An O atom (bonded to 2 In, 1 Ga and 1 Zn; to 2 In and 1 Ga without the defect; 3.74 Å from the defect) at interstitial H (charge +1; as a hydroxyl; nearest metals Zn at 2.3 Å, Zn at 2.4 Å, Ga at 2.5 Å, Ga at 2.8 Å and In at 3.2 Å) in amorphous InGaZnO4 (cooled at 270 K/ps) was studied in DFT (r2SCAN) (remark: such values missed their lab check; a learned potential made the glass), where its ¹⁷O quadrupolar coupling constant C_Q equals 4.87 MHz and its EFG asymmetry parameter η equals 0.44.